HfZrGa6 (space group P4/mmm) | r²SCAN | imaginary dielectric function ε2 (interband only) at 0.5 eV 62 | imaginary dielectric function ε2 (interband only) at 0.75 eV 48 | imaginary dielectric function ε2 (interband only) at 1 eV 38 | imaginary dielectric function ε2 (interband only) at 1.25 eV 29 | imaginary dielectric function ε2 (interband only) at 1.5 eV 20 | imaginary dielectric function ε2 (interband only) at 2 eV 16
Ti₂NbV₂B₆ (space group Cmmm, orthorhombic) | r²SCAN | imaginary dielectric function ε2 (interband only) at 3 eV 18 | imaginary dielectric function ε2 (interband only) at 5 eV 9.8
Y₂AgAl (space group P4/mmm, tetragonal) | r²SCAN | imaginary dielectric function ε2 (interband only) at 3 eV 12 | imaginary dielectric function ε2 (interband only) at 5 eV 4.7
ZnGa₃Al₁₂ (space group P4/mmm, tetragonal) | r²SCAN | imaginary dielectric function ε2 (interband only) at 0.5 eV 202 | imaginary dielectric function ε2 (interband only) at 0.75 eV 84 | imaginary dielectric function ε2 (interband only) at 1 eV 33 | imaginary dielectric function ε2 (interband only) at 1.25 eV 18 | imaginary dielectric function ε2 (interband only) at 1.5 eV 25 | imaginary dielectric function ε2 (interband only) at 2 eV 29
Pd₂Ge (space group P4/nmm, tetragonal) | r²SCAN | imaginary dielectric function ε2 (interband only) at 0.5 eV 36 | imaginary dielectric function ε2 (interband only) at 0.75 eV 43 | imaginary dielectric function ε2 (interband only) at 1 eV 47 | imaginary dielectric function ε2 (interband only) at 1.25 eV 40 | imaginary dielectric function ε2 (interband only) at 1.5 eV 35 | imaginary dielectric function ε2 (interband only) at 2 eV 20
NiRhGa₂ (space group P4/mmm, tetragonal) | r²SCAN | imaginary dielectric function ε2 (interband only) at 0.5 eV 26 | imaginary dielectric function ε2 (interband only) at 0.75 eV 23 | imaginary dielectric function ε2 (interband only) at 1 eV 13 | imaginary dielectric function ε2 (interband only) at 1.25 eV 12 | imaginary dielectric function ε2 (interband only) at 1.5 eV 11 | imaginary dielectric function ε2 (interband only) at 2 eV 13
Pd₂PtSe₆ (space group C2/m, monoclinic) | r2SCAN+rVV10 | imaginary dielectric function ε2 (interband only) at 0.5 eV 2.4 | imaginary dielectric function ε2 (interband only) at 0.75 eV 7.5 | imaginary dielectric function ε2 (interband only) at 1 eV 9.9 | imaginary dielectric function ε2 (interband only) at 1.25 eV 25 | imaginary dielectric function ε2 (interband only) at 1.5 eV 23 | imaginary dielectric function ε2 (interband only) at 2 eV 23
La₈Cu₂Au (space group C2/m, monoclinic) | r²SCAN | imaginary dielectric function ε2 (interband only) at 3 eV 7.7 | imaginary dielectric function ε2 (interband only) at 5 eV 4.8
Ba₂Cu₂Zn₁₅ (space group R-3m, rhombohedral) | r²SCAN | imaginary dielectric function ε2 (interband only) at 3 eV 11 | imaginary dielectric function ε2 (interband only) at 5 eV 4.0
YAlGe (space group I4/mmm, tetragonal) | r²SCAN | imaginary dielectric function ε2 (interband only) at 3 eV 18 | imaginary dielectric function ε2 (interband only) at 5 eV 11
YV₆Sn₂Ge₄ (space group P6/mmm, hexagonal) | r²SCAN | imaginary dielectric function ε2 (interband only) at 0.5 eV 70 | imaginary dielectric function ε2 (interband only) at 0.75 eV 56 | imaginary dielectric function ε2 (interband only) at 1 eV 41 | imaginary dielectric function ε2 (interband only) at 1.25 eV 31 | imaginary dielectric function ε2 (interband only) at 1.5 eV 22 | imaginary dielectric function ε2 (interband only) at 2 eV 16
TaCoGa (space group P-6m2, hexagonal) | r²SCAN | imaginary dielectric function ε2 (interband only) at 0.5 eV 22 | imaginary dielectric function ε2 (interband only) at 0.75 eV 15 | imaginary dielectric function ε2 (interband only) at 1 eV 17 | imaginary dielectric function ε2 (interband only) at 1.25 eV 20 | imaginary dielectric function ε2 (interband only) at 1.5 eV 20 | imaginary dielectric function ε2 (interband only) at 2 eV 24
Sr₄RhCuZn₂ (space group P-6m2, hexagonal) | r2SCAN+rVV10 | imaginary dielectric function ε2 (interband only) at 0.5 eV 89 | imaginary dielectric function ε2 (interband only) at 0.75 eV 29 | imaginary dielectric function ε2 (interband only) at 1 eV 20 | imaginary dielectric function ε2 (interband only) at 1.25 eV 16 | imaginary dielectric function ε2 (interband only) at 1.5 eV 13 | imaginary dielectric function ε2 (interband only) at 2 eV 8.5
Ca₂Pd₂Sn (space group C2/c, monoclinic) | r²SCAN | imaginary dielectric function ε2 (interband only) at 3 eV 6.8 | imaginary dielectric function ε2 (interband only) at 5 eV 5.6
Zr₂Ru₅InB₂ (space group P4/mbm, tetragonal) | r²SCAN | imaginary dielectric function ε2 (interband only) at 0.5 eV 51 | imaginary dielectric function ε2 (interband only) at 0.75 eV 27 | imaginary dielectric function ε2 (interband only) at 1 eV 24 | imaginary dielectric function ε2 (interband only) at 1.25 eV 25 | imaginary dielectric function ε2 (interband only) at 1.5 eV 18 | imaginary dielectric function ε2 (interband only) at 2 eV 20
Sr4Pt2Au (space group R-3m) | r²SCAN | imaginary dielectric function ε2 (interband only) at 3 eV 8.5 | imaginary dielectric function ε2 (interband only) at 5 eV 4.5